DFT results

r2SCAN run on ZnC4O4·2H2O (C2/c, No. 15) (remark: without LO-TO splitting) finished: highest optical phonon frequency at Γ = 3543 1/cm
r2SCAN+U run on BaCoRuO6 (P312, No. 149) (remark: without LO-TO splitting) finished: highest optical phonon frequency at Γ = 725 1/cm
r2SCAN run on KZrSnF7 (Pmna, No. 53) (remark: without LO-TO splitting) finished: highest optical phonon frequency at Γ = 557 1/cm
r2SCAN+U run on Ba3Fe3TaSi2O14 (P321, No. 150) (remark: without LO-TO splitting) finished: highest optical phonon frequency at Γ = 988 1/cm
r2SCAN run on Ti2Sn3O10 (Cmm2, No. 35) (remark: without LO-TO splitting) finished: highest optical phonon frequency at Γ = 780 1/cm
r2SCAN+U run on Ba2LaFeO6 (Fm-3m, No. 225) (remark: without LO-TO splitting) finished: highest optical phonon frequency at Γ = 675 1/cm
r2SCAN run on Ca7IrN6 (Ibam) (remark: without LO-TO splitting) finished: highest optical phonon frequency at Γ = 699 1/cm
r2SCAN+U run on Mn3AsO8 (P63mc, No. 186) (remark: has imaginary modes; without LO-TO splitting) finished: highest optical phonon frequency at Γ = 701 1/cm